amorphous InGaZnO4, O atom (neighbours Ga at 1.90 Å (which has 5 O), Zn at 2.03 Å (5 O), In at 2.08 Å (4 O); 2.6 Å from the defect) at an O vacancy holding one H (charge +1; as H on metal; the missing O was bonded to 2 In, 1 Ga and 1 Zn; nearest metals In at 2.0 Å, Zn at 2.1 Å, Ga at 2.2 Å, In at 2.8 Å and Zn at 3.2 Å) by r²SCAN ΔSCF (remark: not checked against measurements; a learned potential made the glass; without the cell's charged background, about 0.2 eV higher per unit of positive charge) → core-level O 1s binding-energy shift (relative to its element's mean in the defect-free film) -0.19 eV